A neutral Na vacancy (site 2 of 2) in BiI₆Na₂Tl (R3) (30-atom simulation cell, with respect to the elemental phases) was studied in r2SCAN meta-GGA, where its energy of formation equals 3.6 eV.
A neutral Cu vacancy (site 2 of 4) in Cu₉GeZn₂ (P4/mmm) (48-atom simulation cell, with respect to the elemental phases) was studied in HSE06 hybrid DFT (remark: doubtful: it includes the strain energy of another functional's geometry), where its energy of formation equals 0.8 eV.
Within r2SCAN meta-GGA, a neutral Ga vacancy in BaAu2GaSi (P4/nmm) (30-atom cell, from the pure elements) is found to have an energy of formation of 1.0 eV.
Within DFT (PBEsol), a neutral Se vacancy (site 6 of 7) in Ga₄GeSe₇ (Pc) (48-atom simulation cell, with respect to the elemental phases) is found to have an energy of formation of 1.8 eV.
Within DFT (PBEsol), a neutral Ni-on-Si antisite defect (9-fold site) in HfNi₆Si₄ (P6̄m2) (33-atom simulation cell, with respect to the elemental phases) is found to have an energy of formation of 3.1 eV.
A neutral Na-on-Bi antisite defect in BiNaO₆Sc₂ (R3) (40-atom simulation cell, with respect to the elemental phases) was studied in optPBE-vdW (remark: doubtful: it includes the strain energy of another functional's geometry), where its energy of formation equals 4.9 eV.
Within MACE-MPA-0 (machine-learned potential), a neutral Pd vacancy (site 1 of 5) in AgHfPd₁₄ (P4/mmm) (32-atom simulation cell, with respect to the elemental phases) is found to have an energy of formation of 1.4 eV.
A neutral Zr-on-Ta antisite defect in RhTaZr₂ (P4/mmm) (32-atom simulation cell, with respect to the elemental phases) was studied in optPBE-vdW (remark: doubtful: it includes the strain energy of another functional's geometry), where its energy of formation equals 0.0 eV.
Within HSE06 hybrid DFT, a neutral S vacancy (site 1 of 8) in NbW2SnS8 (P3m1) (36-atom cell, from the pure elements) (remark: doubtful: it includes the strain energy of another functional's geometry) is found to have an energy of formation of 3.8 eV.
A neutral Ga-on-C antisite defect in C₂GaHf₃ (P6₃/mmc) (36-atom simulation cell, with respect to the elemental phases) was studied in MACE-MPA-0 (machine-learned potential), where its energy of formation equals 3.6 eV.
A neutral Pd vacancy in CdPd (P4/mmm) (Pd-rich environment, 32 atoms per supercell) was studied in r2SCAN meta-GGA, where its energy of formation equals 1.2 eV.
A neutral Pt vacancy in Pt2Au13 (P-1) (30-atom cell, Au-rich) was studied in HSE06 hybrid DFT (remark: doubtful: it includes the strain energy of another functional's geometry), where its energy of formation equals 0.7 eV.